First-principles data

Task: estimate the r²SCAN result for intermetallic Ti2Ga (P6_3/mmc, no. 194) (at 7.5 gigapascals).
Answer: min. optical phonon freq. at Γ (imag. as negative) 115.4 cm-1

Task: estimate the r²SCAN result for ordered Mg0.5Zn0.5O (Cm, no. 8) (remark: doubtful: it includes the strain energy of another functional's geometry).
Answer: heat of formation -2.3 eV per atom